First-principles data

Within r2SCAN+SOC, the (110) surface of BaCuSn [C2/m] (8.3 Å film) is found to have an average DOS within approximately ±0.2 eV of the Fermi level of 0.683 states/eV per atom.
Within DFT-r2SCAN, a (11-20)-oriented BaSr2Ca4 surface [P3m1] (4.0 Å thick) is found to have an E_surf of 0.5 J m⁻².
A neutral Nb vacancy (site 1 of 3) in Nb7Rh [R-3m] (32-atom cell, Rh-rich) was studied in DFT-r2SCAN, where its energy of formation equals 3.3 eV.
Within DFT-HSE06, Ti6AlSnC2 [Fm-3m] is found to have a mean atomic volume of 15 Å3/atom.
HfWSi [Pnma] was studied in DFT-r2SCAN, where its length of lattice vector a equals 6.903 angstrom, its lattice parameter b equals 3.504 angstrom and its cell length c equals 8.156 angstrom.
Titanium incorporated on the scandium sublattice in Sc4MoAl3 [I4/mmm] (dopant: Ti, 25%) was studied in HSE03, where its average DOS within approximately ±0.4 eV of the Fermi level equals 0.388 states/eV per atom.
A neutral Zn vacancy (site 2 of 4) in CdZnSSe [R3m] (48-atom cell, from the pure elements) was studied in SOGGA (remark: doubtful: it includes the strain energy of another functional's geometry), where its energy of formation equals 3.7 eV.
Within DFT-PBEsol, zirconium incorporated on the lanthanum sublattice in LaRh2Cu4 [I4/mmm] (substituted fraction x = 1/4) is found to have a substitution energy of 0.5 eV.